Simulation summary

1. BeGa<sub>4</sub>S<sub>7</sub> [Imm2]: DFT-r2SCAN calculated density 3.47 g/cm^3, signed distance to the hull of all other phases (positive above) 30 meV/atom, cohesion energy 3.85 eV atom⁻¹
2. Si<sub>16</sub>C<sub>17</sub> [P31m]: DFT-r2SCAN magnetic moment per atom 0.0 Bohr magnetons per atom